Computed values

r²SCAN+U gives KMo(AsO4)2 in C2/m a magnetization M of 0.0 μ_B/atom.

DFT-r2SCAN gives YPdCu in Pmma a magnetization M of 0.0 μ_B/atom.

DFT-r2SCAN predicts that Ce2NiRh3 in R-3m has a magnetization M of 0.2 μ_B/atom.

DFT-r2SCAN predicts that V13Cr3 in Amm2 has a magnetization M of 0.0 μ_B/atom.

r²SCAN0 gives Hf7Sn8VF48 in I4/mmm (remark: the magnetic order is undecided) a magnetization M of 0.0 μ_B/atom.

r²SCANh predicts that Cd8Ga8BiP7S8 in P1 has a magnetization M of 0.0 μ_B/atom.

r²SCAN+rVV10 gives Mg3CdS4 in Pm-3m a magnetization M of 0.0 μ_B/atom.

r²SCAN+rVV10 gives HoBiSe3 in R3m (remark: 4f moments left out) a magnetization M of 0.0 μ_B/atom.

r²SCAN+U+rVV10 gives Mn2CrSbO6 in R3 a magnetization M of 0.0 μ_B/atom.

r²SCAN+rVV10 predicts that Cd2Si2SbP3 in C2 has a magnetization M of 0.0 μ_B/atom.

DFT-r2SCAN gives LuPt2Ge in Cmcm a magnetization M of 0.0 μ_B/atom.

r²SCANh gives La3BiSe6 in Pnnm a magnetization M of 0.0 μ_B/atom.

r²SCANh gives Cu6GaO8 in Fm-3m (remark: the magnetic order is undecided) a magnetization M of 0.1 μ_B/atom.

DFT-r2SCAN predicts that Mg6AgIn3 in P21/m has a magnetization M of 0.0 μ_B/atom.

HSEsol predicts that Ba8Bi16O47S in Cm has a magnetization M of 0.0 μ_B/atom.

r²SCAN+rVV10 predicts that ScTaN2 in P63/mmc has a magnetization M of 0.0 μ_B/atom.

r²SCAN+U gives Ca12Fe4GaAl3Zr8Si4O48 in C2 a magnetization M of 0.0 μ_B/atom.

r²SCAN+U gives AgGaV2O7 in P-1 a magnetization M of 0.0 μ_B/atom.

optB86b-vdW gives AsS2 in C2 a magnetization M of 0.0 μ_B/atom.

DFT-r2SCAN predicts that NbCuAl in Amm2 has a magnetization M of 0.0 μ_B/atom.

DFT-r2SCAN predicts that thallium pentaphosphide (TlP5) in Pmc21 has a magnetization M of 0.0 μ_B/atom.

r²SCAN+rVV10 gives BaSiSe3 in C2/m a magnetization M of 0.0 μ_B/atom.

HSEsol gives CaCd8Zn7Te12Se4 in P1 a magnetization M of 0.0 μ_B/atom.

DFT-r2SCAN gives Zr3Pd3Al2 in P63/mcm a magnetization M of 0.0 μ_B/atom.

DFT-r2SCAN gives B2 MnHg a magnetization M of 0.0 μ_B/atom.

r²SCAN+rVV10 gives K3OI in Pm-3m a magnetization M of 0.0 μ_B/atom.

r²SCAN+rVV10 predicts that MgCd3Se4 in I-42m has a magnetization M of 0.0 μ_B/atom.

r²SCAN+rVV10 predicts that Y2GaSn in P21/m has a magnetization M of 0.0 μ_B/atom.

DFT-r2SCAN gives Pd4GaGe in Pnma a magnetization M of 0.0 μ_B/atom.

DFT-r2SCAN predicts that KBaRhH6 in F-43m has a magnetization M of 0.0 μ_B/atom.

DFT-r2SCAN predicts that CaMnC in P4/nmm has a magnetization M of 0.0 μ_B/atom.

DFT-r2SCAN predicts that BaRu4Sb12 in Im-3 has a magnetization M of 0.0 μ_B/atom.